DFT results

CdMgSSe (space group #25) | r2SCAN+rVV10 | G_Hill 16.83 GPa | Hill Young's modulus EH 45.98 GPa | isotropic Poisson ratio (VRH) 0.366 | speed of sound (longitudinal, polycrystalline) 4.437 km s⁻¹ | polycrystalline transverse sound velocity 2.039 km s⁻¹
C5Ta8 (space group #166), ε_[0001] = +1.5%, uniaxial | PBE | mean transverse strain ε_trans -0.420 %
PtCu4 (space group Immm) | SevenNet-l3i5 (machine-learned potential) | volume 12.6 Å³/atom
NdO5SrV2 (space group #123) | r2SCAN+rVV10 (remark: doubtful: it includes the strain energy of another functional's geometry) | ΔEf -3.03 eV/atom
C2Nb4PbZn (space group #187) | PBE | ρ 8.873 g/cm3 | mean NN distance 2.385 Å | unit-cell edge length a 3.214 Å | lattice parameter c 13.97 Å | average distance from the Nb site to its 3 nearest neighbors 2.189 Å
Al4As2PSb (space group #38) | PBEsol+D3(BJ) | volume 23.5 Å³/atom
Mn2O6PrSr (space group #31) | PBE+U (remark: 4f levels left out) | calculated Eg sampled on the k-grid (possibly larger than the full-zone gap, set to 0 when less than 0.1 eV) 0.00 eV
BaTiO3 (space group Amm2), +3% uniaxial strain along [010] | PBEsol | maximum distance from O to its first-shell neighbors 1.970 Å | mean transverse strain ε_trans -0.291 %